Simulation summary

DFT (LDA) predicts that YSc$_2$S$_3$ in P$\bar{3}$m1 has a ΔH$_f$ of -2.18 eV atom⁻¹. N12 predicts that Hf$_2$VSi$_2$Ge in Cmmm has a ΔH$_f$ of -0.56 eV atom⁻¹. r2SCAN+D3(BJ) gives CdHg5Se2Te4 in Cm a ΔH$_f$ of -0.25 eV atom⁻¹. MACE-MPA-0 (machine-learned potential) predicts that YNiCdSi$_2$ in I$\bar{4}$m2 has a ΔH$_f$ of -0.45 eV atom⁻¹. DFT (LDA) gives Li$_2$BaGeO$_4$ in I$\bar{4}$2m (remark: doubtful: it includes the strain energy of another functional's geometry) a ΔH$_f$ of -2.47 eV atom⁻¹. TPSS predicts that IrLiIn2 in Fm-3m has a ΔH$_f$ of -0.31 eV atom⁻¹. GAM predicts that In$_4$Ga$_3$P$_3$As$_4$ in R3m has a ΔH$_f$ of -0.16 eV atom⁻¹. MS2 gives K$_2$PtH$_4$ in I4/mmm a ΔH$_f$ of -0.40 eV atom⁻¹.